Computed values

Task: estimate the r2SCAN + Landauer transport result for Ti substituting for Al at the Σ3 (112)[1-10] symmetric tilt grain boundary in CsCl-type RuAl (1.15 solute atoms per nm²) (remark: this method missed its lab check on pure metals' clean boundaries; may not be converged).
Answer: solute-induced increase in specific grain boundary resistance 0.015 fΩ m², areal resistance 0.670 fΩ m², mean electron reflection probability 47.7 % and Landauer G/A 0.7121 ×10¹⁵ S/m²

Q: What does RPBE give for O at the Σ19 (331)[1-10] symmetric tilt grain boundary in fcc Cu (solute concentration per unit boundary area: 0.9 nm⁻²) (remark: the same calculation in r2SCAN missed its lab check)?
A: The lowest segregation energy E_seg,min with respect to the most stable solute site in bulk Cu (negative if bound) is -0.89 eV.

Q: What does LDA give for rutile-type TiO2 ((100) film strained 25% of the way to the lattice of RhO2, space group Pnnm) (remark: not checked against measurements)?
A: The strain energy referenced to the fully relaxed, stress-free cell is 5.6 meV per formula unit, the mean of the two in-plane principal stresses (tension taken as positive) is 2.1 GPa, the in-plane strain ε∥ applied via the basal lattice parameter (> 0 for tension) is -0.68 % and the in-plane strain εc imposed through lattice constant c (tensile > 0) is 1.21 %.

Q: What does r2SCAN+rVV10//rev-vdW-DF2 give for the CH3CH2CH3 adsorbate on a Mo/Si-terminated (110) slab of tetragonal MoSi2 (remark: the same calculation in rev-vdW-DF2 missed its lab check on binding energies)?
A: The adsorption Gibbs free energy ΔG_ads(T, p) at T = 200 °C and p = 10 Pa, harmonic approximation is 0.57 eV, the adsorption Gibbs free energy ΔG_ads(T, p) at T = 300 °C and p = 10 Pa, harmonic approximation is 0.78 eV and the adsorption Gibbs free energy ΔG_ads(T, p) at T = 400 °C and p = 10 Pa, harmonic approximation is 1.00 eV.

Task: estimate the r2SCAN result for wurtzite GaN with Sc on 16.7% of the cation sites (stress-free, one quasi-random Ga40Sc8N48 cell, single domain) (remark: not checked against measurements).
Answer: piezoelectric coefficient e33 1.13 C/m², piezoelectric coefficient e31 -0.46 C/m², piezoelectric coefficient e15 -0.26 C/m² and e31,eff of a substrate-clamped thin film -0.87 C/m²

Task: estimate the r2SCAN-D4/SMD//B3LYP-D4 result for OH⁻-mediated Si–N bond scission in aqueous solution at a Si(OH)-NH vertex of the Si4(NH)6 cage (silicon nitride cluster model, H on the other vertices) (associative pathway, 3 additional explicit waters, etchant concentration 1 mol/L) (remark: this method missed its lab check; ωB97M-V's Si-N barriers are far below those from measured etch rates).
Answer: Δ‡G at 25 °C (greatest increase from the reactants or any preceding local minimum) 63.6 kJ mol⁻¹ and log10 of the Eyring rate constant per bond (s⁻¹) at 25 °C and 1 M etchant 1.6

Q: What does rev-vdW-DF2 give for the dissociation step *CCN → *CN + *C on the (110) facet of RhAl terminated by both Al and Rh (remark: this method missed its lab check; the surface itself rearranges; a lower path, on which other bonds change too, may exist)?
A: The transition-state energy relative to the adsorbed reactant is 1.64 eV.

Task: estimate the RPBE + defect scattering theory result for a Cl atom occupying an Al lattice site in Al5W (P6322) (Al 2b site) (remark: not checked against measurements; only the initial slope, as a whole at.% may add far less).
Answer: direction-averaged residual resistivity per atomic percent in the dilute limit 15.5 μΩ cm per at.%

Task: estimate the r2SCAN result for H_i defect in amorphous In-Ga-Zn oxide, cation ratio In:Ga:Zn = 3:2:1 (number of atoms: 174, sample index: 1, Fermi level: CBM, reference: ½H2) (remark: a learned potential made the glass; not checked against measurements).
Answer: lowest defect formation energy over all sites, charge state +1 -1.23 eV and formation energy E_f at the most favorable site for charge -1, with the -1 state restricted to the hydride 0.90 eV

Q: What does LAK on r2SCAN geometries give for an O atom (bonded to 1 In, 1 Ga and 2 Zn at 1.85 to 2.17 Å) in am-InGaZnO4 (pristine structure from quench run 2) (remark: such values missed their lab check; a learned potential made the glass)?
A: The C_Q(¹⁷O) is -1.91 MHz.

Task: estimate the RPBE//rev-vdW-DF2 result for the reaction MoCp(CO)2(NO)* + O* → Mo(CO)2(NO)* + cyclo[CH(O)CHCHCHCH]* on Mo(321) (remark: this method puts whole depositions too far uphill).
Answer: reaction energy with each species adsorbed separately 1.22 eV

Task: estimate the r2SCAN with semicore states result for an O atom (bonded to 1 In and 2 Ga at 1.88 to 2.30 Å) in amorphous indium gallium zinc oxide with an atomic ratio of In:Ga:Zn = 4:1:1 (pristine structure from quench run 1) (remark: such values missed their lab check; a learned potential made the glass).
Answer: C_Q(¹⁷O) 4.00 MHz

Q: What does r2SCAN+rVV10 give for one Nb atom on a perfect, vacancy-free 1H-WS2 ML sheet (freestanding) (where the atom settles on the sheet) (remark: this method missed its lab check)?
A: The distance from the sheet's mid-plane is 2.99 angstrom.

Q: What does LDA give for anatase TiO2 with 2 Mg for Ti and 2 O vacancies in 8 formula units (lowest arrangement found, stress-free, space group P21, the ideal anatase cell's axes a ≤ b) (remark: not checked against measurements; the anatase cell is probably only metastable; the anatase cell is partly reconstructed; includes local shifts around the defects)?
A: The site-averaged Ti polar displacement δa is 0.000 angstrom, the average polar displacement of Ti along b is 0.000 angstrom, the average polar displacement of Ti along c is 0.006 angstrom and the ionic polarization P_ion (nominal charges) is 11.4 μC cm⁻².

Task: estimate the r2SCAN+rVV10 on rev-vdW-DF2 geometries result for an ordered monolayer of the amine C6H7N (R-NH2 → RNH2*, R = phenyl) on bare monoclinic HfO2(001) (3.79 molecules per nm², 2 per cell) (remark: this kind of calculation missed its lab check; such changes were mostly too negative).
Answer: coating-induced vacuum level shift without band bending -1.82 eV

Q: What does CCSD(T)//ωB97X-D3(BJ) give for the ZrF2Cl⁺ + F + 2e⁻ channel in electron ionization of gaseous ZrF3Cl (remark: not checked against measurements)?
A: The 0 K thermochemical threshold energy is 14.61 eV.

Task: estimate the rev-vdW-DF2//r2SCAN+rVV10 result for HNEtMe adsorbed on bare Si(100), with buckled dimers (p(2×2)) (0.85 intact molecules per nm²) (remark: the same calculation in r2SCAN+rVV10 missed its lab check).
Answer: adsorbate binding energy Eb (more negative = stronger binding) -1.87 eV

Q: What does r2SCAN give for interfacial B in the Mo(110)/Ti-TiN(111) coincidence interface (Ti-terminated TiN) (0.98 nm² of interface per solute atom, surface cell ratio 14:13, relative rotation 0.8°, residual TiN strain 0.2% / -2.7%) (remark: not checked against measurements; an idealized interface, with no sites tried inside the TiN)?
A: The free-surface segregation energy (interstitial, bulk Mo reference, solute on the Mo fracture face, negative = binding) is -1.77 eV.

Q: What does CCSD(T)//ωB97X-D3(BJ) give for the gas-phase dissociation TeCl(OMe) → TeCl + OCH3 (remark: not checked against measurements)?
A: The energy required to break the bond at T = 0 K is 2.30 eV.

Q: What does r2SCAN+rVV10 give for a free-standing (001) slab of monoclinic (P21/c) HfO2 with 6 cation layers (2×1 cell, bare, doped with 2 La for Hf and 1 O vacancy per 53 Å² cell, dopants in the outermost cation layer) (remark: not checked against measurements; includes a lasting rearrangement of the host)?
A: The site-averaged lanthanum effective coordination number is 4.55, the average bond length d_avg at the La site is 2.355 angstrom, the average Bader charge on the lanthanum atoms is 2.15 e, the La–La nearest-neighbour separation is 4.61 angstrom, the nearest oxygen vacancy–lanthanum distance is 2.26 angstrom and the average change in the vectors between bonded atoms far from any dopant is 0.02 angstrom.

Task: estimate the harmonic transition-state theory on RPBE//rev-vdW-DF2 result for the elementary step CCHCHCHCHC* → 2CHCHC* on the Ir(111) surface.
Answer: log10 of the rate constant of the forward reaction in s⁻¹ at 200 °C -3.2, log10 of the rate constant of the forward reaction in s⁻¹ at 300 °C -0.2, log10 of the rate constant of the forward reaction in s⁻¹ at 400 °C 1.9 and log10 of the reverse rate constant in s⁻¹ at 300 °C, per site at unit coverages 3.4

Q: What does r2SCAN give for an In atom (bonded to 5 O at 2.04 to 2.32 Å) in a-InGaO (In:Ga = 1:1) (pristine structure from quench run 2) (remark: such values missed their lab check, which had only other elements; a learned potential made the glass; the sign means little, as η is near 1)?
A: The ¹¹⁵In quadrupolar coupling constant C_Q is -261 MHz and the asymmetry parameter η of the electric field gradient tensor is 0.91.

Q: What does r2SCAN+rVV10 give for Co-substituted polar orthorhombic HfO2 with Co on 3.12% of cation sites and 1.56% of the O sites vacant to compensate it (σ = 0, single SQS configuration, Hf31CoO63) (remark: not checked against measurements)?
A: The VRH bulk modulus is 221 GPa and the Hill shear modulus, GH is 113 GPa.

Task: estimate the CCSD(T)//ωB97X-D3(BJ) result for gaseous MoMeCl (name: chloro(methyl)molybdenum) (remark: not checked against measurements).
Answer: vertical ionization potential 8.23 eV, IE_ad 8.09 eV, electron affinity (adiabatic) 1.60 eV and anion vertical detachment energy 2.44 eV